Simulation summary

Q: What does r2SCAN give for Ni$_{2}$TiZr (P2$_{1}$/m)?
A: The mean Bader basin volume (Zr) is 14.4 Å³, the mean Bader basin volume (Ti) is 10.6 Å³ and the mean Bader basin volume (Ni) is 17.6 Å³.

Q: What does r²SCAN+U+rVV10 give for Cd5MnBr12 (C2/m)?
A: The mean Bader basin volume (Cd) is 16.8 Å³, the mean Bader basin volume (Mn) is 12.3 Å³ and the mean Bader basin volume (Br) is 34.5 Å³.

Task: estimate the r²SCAN+rVV10 result for TlInBr3 (P21/c).
Answer: mean Bader basin volume (Tl) 32.8 Å³, mean Bader basin volume (In) 23.0 Å³ and mean Bader basin volume (Br) 39.5 Å³

Task: estimate the r2SCAN result for CuTi$_{2}$Zn$_{3}$ (Fmmm).
Answer: mean Bader basin volume (Ti) 11.4 Å³, mean Bader basin volume (Cu) 16.0 Å³ and mean Bader basin volume (Zn) 16.1 Å³

Q: What does r²SCAN+rVV10 give for C21H12 (R3c)?
A: The mean Bader basin volume (C) is 10.0 Å³ and the mean Bader basin volume (H) is 6.9 Å³.

Task: estimate the r2SCAN result for CeOsSi (P4/nmm).
Answer: mean Bader basin volume (Ce) 23.6 Å³, mean Bader basin volume (Os) 20.2 Å³ and mean Bader basin volume (Si) 17.5 Å³

Task: estimate the r²SCAN+rVV10 result for C6H2N6O2 (P21/c).
Answer: mean Bader basin volume (C) 7.6 Å³, mean Bader basin volume (H) 2.2 Å³, mean Bader basin volume (O) 17.5 Å³ and mean Bader basin volume (N) 12.8 Å³

Task: estimate the r²SCAN+rVV10 result for C$_{10}$H$_{22}$N$_{2}$O$_{4}$Zn (C2/c).
Answer: mean Bader basin volume (N) 8.8 Å³, mean Bader basin volume (H) 6.3 Å³, mean Bader basin volume (Zn) 10.4 Å³, mean Bader basin volume (C) 8.1 Å³ and mean Bader basin volume (O) 16.8 Å³

Task: estimate the r²SCAN+rVV10 result for HgPSb (P3m1).
Answer: mean Bader basin volume (Hg) 26.1 Å³, mean Bader basin volume (Sb) 24.0 Å³ and mean Bader basin volume (P) 21.7 Å³

Q: What does r2SCAN give for SrMg2Ir2 (I4/mmm)?
A: The mean Bader basin volume (Sr) is 18.7 Å³, the mean Bader basin volume (Mg) is 6.5 Å³ and the mean Bader basin volume (Ir) is 37.0 Å³.

Q: What does r²SCAN+rVV10 give for C16H14BrNO2 (P21)?
A: The mean Bader basin volume (C) is 9.7 Å³, the mean Bader basin volume (H) is 6.5 Å³, the mean Bader basin volume (O) is 16.9 Å³, the mean Bader basin volume (N) is 16.0 Å³ and the mean Bader basin volume (Br) is 37.4 Å³.

Q: What does r2SCAN give for ClP$_{3}$Zn$_{2}$ (C2/c)?
A: The mean Bader basin volume (Zn) is 13.9 Å³, the mean Bader basin volume (P) is 20.4 Å³ and the mean Bader basin volume (Cl) is 26.8 Å³.

Task: estimate the r2SCAN result for Ba2ZrF8 (Pnma).
Answer: mean Bader basin volume (Ba) 22.8 Å³, mean Bader basin volume (Zr) 9.2 Å³ and mean Bader basin volume (F) 13.4 Å³

Q: What does r2SCAN give for Ca2AgGa3Al4 (P-4m2)?
A: The mean Bader basin volume (Ca) is 14.7 Å³, the mean Bader basin volume (Ag) is 26.8 Å³, the mean Bader basin volume (Ga) is 30.0 Å³ and the mean Bader basin volume (Al) is 13.3 Å³.

Q: What does r2SCAN give for Au$_{6}$Ti$_{2}$Zr (C2/m)?
A: The mean Bader basin volume (Zr) is 12.8 Å³, the mean Bader basin volume (Ti) is 10.6 Å³ and the mean Bader basin volume (Au) is 21.0 Å³.

Task: estimate the r2SCAN result for IrLa$_{2}$Ru$_{3}$ (R-3m).
Answer: mean Bader basin volume (La) 19.1 Å³, mean Bader basin volume (Ru) 18.1 Å³ and mean Bader basin volume (Ir) 20.9 Å³

Q: What does r2SCAN give for Cs2HgB9Se9 (P-1)?
A: The mean Bader basin volume (Cs) is 41.4 Å³, the mean Bader basin volume (Hg) is 30.1 Å³, the mean Bader basin volume (B) is 7.4 Å³ and the mean Bader basin volume (Se) is 37.5 Å³.

Q: What does r2SCAN give for Au$_{4}$InSi$_{3}$Sr$_{2}$ (P-4m2)?
A: The mean Bader basin volume (Sr) is 18.2 Å³, the mean Bader basin volume (Au) is 25.5 Å³, the mean Bader basin volume (In) is 20.0 Å³ and the mean Bader basin volume (Si) is 17.5 Å³.

Task: estimate the r2SCAN result for trigonal PrLi₃Sb₂ (P3̄m1, No. 164).
Answer: mean Bader basin volume (Li) 3.9 Å³, mean Bader basin volume (Pr) 23.2 Å³ and mean Bader basin volume (Sb) 50.6 Å³

Task: estimate the r2SCAN result for Ag$_{2}$Mg$_{3}$Rh (P-3m1).
Answer: mean Bader basin volume (Mg) 5.8 Å³, mean Bader basin volume (Rh) 29.2 Å³ and mean Bader basin volume (Ag) 26.9 Å³

Q: What does r²SCAN+rVV10 give for NaCl-type BiSc?
A: The mean Bader basin volume (Sc) is 12.7 Å³ and the mean Bader basin volume (Bi) is 40.8 Å³.

Q: What does r²SCAN+rVV10 give for Be(NO$_{3}$)$_{2}$·4H$_{2}$O (I-42d)?
A: The mean Bader basin volume (N) is 5.5 Å³, the mean Bader basin volume (H) is 1.5 Å³, the mean Bader basin volume (Be) is 1.3 Å³ and the mean Bader basin volume (O) is 16.7 Å³.

Q: What does r²SCAN+rVV10 give for InSb$_{3}$ (Cmcm)?
A: The mean Bader basin volume (In) is 24.1 Å³ and the mean Bader basin volume (Sb) is 31.0 Å³.

Task: estimate the r2SCAN result for Fe$_{2}$Pt$_{5}$Rh (Pbam).
Answer: mean Bader basin volume (Fe) 9.6 Å³, mean Bader basin volume (Rh) 14.3 Å³ and mean Bader basin volume (Pt) 16.5 Å³

Task: estimate the r2SCAN result for AgIn$_{3}$La$_{2}$ (P3m1).
Answer: mean Bader basin volume (La) 25.0 Å³, mean Bader basin volume (Ag) 26.6 Å³ and mean Bader basin volume (In) 30.2 Å³

Task: estimate the r2SCAN result for CaCu$_{2}$In$_{3}$ (P6/mmm).
Answer: mean Bader basin volume (Ca) 16.0 Å³, mean Bader basin volume (Cu) 17.9 Å³ and mean Bader basin volume (In) 25.0 Å³

Task: estimate the r²SCAN+U result for Mo4O4(PO4)5 (Cc).
Answer: mean Bader basin volume (Mo) 8.9 Å³, mean Bader basin volume (P) 2.8 Å³ and mean Bader basin volume (O) 15.7 Å³

Task: estimate the r2SCAN result for SSc$_{3}$Te (P2$_{1}$/m).
Answer: mean Bader basin volume (Sc) 14.6 Å³, mean Bader basin volume (Te) 36.6 Å³ and mean Bader basin volume (S) 25.6 Å³

Q: What does r²SCAN+rVV10 give for Ba$_{4}$SnTe$_{5}$ (I4)?
A: The mean Bader basin volume (Ba) is 29.6 Å³, the mean Bader basin volume (Sn) is 30.1 Å³ and the mean Bader basin volume (Te) is 53.2 Å³.

Q: What does r2SCAN give for Sc4TiN4 (I4/m)?
A: The mean Bader basin volume (Sc) is 9.7 Å³, the mean Bader basin volume (Ti) is 16.3 Å³ and the mean Bader basin volume (N) is 13.9 Å³.

Q: What does r2SCAN give for Sr6PtAg2N (P21/c)?
A: The mean Bader basin volume (Sr) is 23.6 Å³, the mean Bader basin volume (Pt) is 44.9 Å³, the mean Bader basin volume (Ag) is 53.5 Å³ and the mean Bader basin volume (N) is 23.6 Å³.

Task: estimate the r2SCAN result for Ti2Pt3Cu4 (C2/m).
Answer: mean Bader basin volume (Ti) 9.1 Å³, mean Bader basin volume (Pt) 19.0 Å³ and mean Bader basin volume (Cu) 12.0 Å³